{"compound": "NiCl* on Al-terminated NiAl(100)", "method": "rev-vdW-DF2", "smallest bond length between Ni of the adsorbate and Al of the surface [Å]": 2.34, "shortest bond from adsorbate Ni to surface Ni [Å]": 2.77, "smallest bond length between Cl of the adsorbate and Al of the surface [Å]": 2.32, "Ni–Cl bond length in the adsorbate [Å]": 2.26}
{"compound": "copper dialuminide", "space_group": "I4/mcm", "system": "phosphorus atoms randomly occupying aluminum lattice sites, c = 6.2/100 per lattice site, or 9% relative to Al sites only", "method": "DFT (PBEsol)", "mass density [g/cm3]": 4.56, "volume dilatation referred to a perfect lattice of as many sites (uncertain by no less than 0.5 percentage points) [%]": -1.0}